Computed values

crystal & symmetry & case & method & remark & result \\
\hline
GeSc2Te4 & R-3m, rhombohedral & +1% (0001) biaxial strain & r2SCAN+rVV10 & without LO-TO splitting & top zone-centre optical mode 244 1/cm \\
Zr2AgAuZn2 & P-6m2, hexagonal & at a pressure of 7.5 GPa & HISS & - & wavenumber of the lowest-lying optical phonon at the Brillouin zone centre (negative if imaginary) 86.68 1/cm \\